Task: estimate the LDA result for LaPt2Au3 in Imm2.
Answer: density 16.84 g/cm³, energy above competing phases -27 meV/atom and states at Fermi level 0.21 per eV per atom

Q: What does r2SCAN give for PbScAlS<sub>4</sub> in P2<sub>1</sub>?
A: The density is 4.19 g/cm³, the energy above competing phases is 96 meV/atom and the cohesive energy is 4.53 eV/atom.